First-principles data

Compound	Case	Theory	Remark	Result
amorphous MoO3 with 4.1 OH per nm² (a model of molybdenum's native oxide), carrying the product of Ru(cymene)(chd) → Ru(cymene)* + chd	reaction Ru(cymene)* + H2 → Ru(H2)* + cymene, 10 Pa gas pressure, 1.46 nm² cell	transition-state theory on HSE06-D3(BJ)//r2SCAN+rVV10	not checked against measurements; a lower path may exist; a structure isn't fully relaxed; from a constrained structure, not a true saddle; includes a rearrangement of the surface; its electronic state is in doubt; one patch of a glass that a learned potential made; the precursor's own reaction is doubtful; with estimated vibrations	log10(net TOF / s⁻¹) at 150 °C, without competing reactions -4.9; log10(net TOF / s⁻¹) at 250 °C, without competing reactions -3.2; log10(net TOF / s⁻¹) at 350 °C, without competing reactions -2.0; log10(net TOF / s⁻¹) at 450 °C, without competing reactions -1.2
amorphous HfO2 with 6.7 OH/nm²	reaction O-[C3H9Si]* + GaCl3 → O-GaCl2* + [C3H9Si]Cl at a full inhibitor layer of (dimethylamino)trimethylsilane (bound by SiMe3(NMe2) + H* → SiC3H9* + C2H7N; 2.5 per nm²), 10 Pa gas pressure, 1.19 nm² cell	transition-state theory on ωB97M-V//r2SCAN+rVV10	not checked against measurements; one patch of a glass that a learned potential made; with estimated vibrations	log10(net TOF / s⁻¹) at 150 °C, without competing reactions -11.3; log10(net TOF / s⁻¹) at 250 °C, without competing reactions -6.7; log10(net TOF / s⁻¹) at 350 °C, without competing reactions -3.5
bare Cu(111)	reaction Co(CO)3(NO) → Co(CO)3* + NO* at a full inhibitor layer of butanethiol (bound by BuSH → C4H9S* + ½ H2; 6.1 per nm²), less one molecule per cell,, 1.48 nm² cell, gas at 10 Pa	transition-state theory on r2SCAN+rVV10	not checked against measurements; a higher saddle may lie on the way; no saddle was found; the product can fall back, so it assumes a further step that takes 1 s; the products lie above the transition state; with estimated vibrations	log10(net TOF / s⁻¹) at 150 °C, without competing reactions -22.9; log10(net TOF / s⁻¹) at 250 °C, without competing reactions -21.0; log10(net TOF / s⁻¹) at 350 °C, without competing reactions -19.7
amorphous Al2O3 with 7.2 OH/nm²	reaction O-H* + Ru(EtCp)(dmpd) → O-Ru(dmpd)* + EtCpH (Ru(EtCp)(dmpd) = (2,4-dimethylpentadienyl)(ethylcyclopentadienyl)ruthenium), 10 Pa gas pressure, 1.11 nm² cell	transition-state theory on optB88-vdW//r2SCAN+rVV10	r2SCAN+rVV10 missed its lab check on sticking probabilities; crowded by its periodic images; one patch of a glass that a learned potential made; the slab has a lower form	log10(net TOF / s⁻¹) at 150 °C, without competing reactions -11.6; log10(net TOF / s⁻¹) at 250 °C, without competing reactions -7.4; log10(net TOF / s⁻¹) at 350 °C, without competing reactions -5.5; log10(net TOF / s⁻¹) at 450 °C, without competing reactions -4.2
clean (110) facet of Mo	reaction MoF6 → MoF4* + F* + F* at a full inhibitor layer of butanethiol (bound by BuSH → C4H9S* + ½ H2; 5.9 per nm²), 10 Pa gas pressure, 1.54 nm² cell	transition-state theory on r2SCAN+rVV10	not checked against measurements; each molecule is taken to wait as the bound ion; from a constrained structure, not a true saddle; the adsorbed precursor is ionized, so this holds only at about one per cell; the inhibitors move aside, over an unknown barrier; the product can fall back, so it assumes a further step that takes 1 s; the top may be a constrained point on the way into the layer; with estimated vibrations	log10(net TOF / s⁻¹) at 250 °C, without competing reactions -0.8; log10(net TOF / s⁻¹) at 400 °C, without competing reactions 0.5; log10(net TOF / s⁻¹) at 550 °C, without competing reactions -1.6
bare TiN(100) surface	reaction [C6H6N]* + GaMe3 → Me* + [C6H6N]GaMe2 (GaMe3 = trimethylgallium) at a full inhibitor layer of aniline (bound by aniline → C6H6N* + ½ H2; 4.5 per nm²), less one molecule per cell,, 10 Pa gas pressure, 1.78 nm² cell	transition-state theory on r2SCAN+rVV10	not checked against measurements; with estimated vibrations	log10(net TOF / s⁻¹) at 150 °C, without competing reactions -11.4; log10(net TOF / s⁻¹) at 250 °C, without competing reactions -8.2; log10(net TOF / s⁻¹) at 350 °C, without competing reactions -6.0
clean (110) facet of W	reaction HfCl4 → HfCl3* + Cl* at a full inhibitor layer of butylsilane (bound by SiH3(nBu) → SiC4H11* + ½ H2; 4.7 per nm²), less one molecule per cell,, 10 Pa gas pressure, 1.48 nm² cell	transition-state theory on r2SCAN+rVV10	not checked against measurements; from a constrained structure, not a true saddle; other bonds change too; the reference layer relaxed to a lower form; the top may be a constrained point on the way into the layer; with estimated vibrations	log10(net TOF / s⁻¹) at 150 °C, without competing reactions -1.9; log10(net TOF / s⁻¹) at 250 °C, without competing reactions -1.7; log10(net TOF / s⁻¹) at 350 °C, without competing reactions -1.5
methyl-functionalized amorphous SiO2 (model of SiOCH) with 2.8 Si-CH3/nm² and 1.4 OH/nm²	reaction O-H* + Ru(EtCp)(NC4H4) → O-Ru(NC4H4)* + EtCpH (Ru(EtCp)(NC4H4) = (ethylcyclopentadienyl)(pyrrolyl)ruthenium), 10 Pa gas pressure, 1.45 nm² cell	transition-state theory on optB88-vdW//r2SCAN+rVV10	r2SCAN+rVV10 missed its lab check on sticking probabilities; a lower path may exist; one patch of a glass that a learned potential made; the product can fall back, so it assumes a further step that takes 1 s; the slab may have a lower form	log10(net TOF / s⁻¹) at 150 °C, without competing reactions -17.4; log10(net TOF / s⁻¹) at 250 °C, without competing reactions -14.4; log10(net TOF / s⁻¹) at 350 °C, without competing reactions -11.4; log10(net TOF / s⁻¹) at 450 °C, without competing reactions -9.5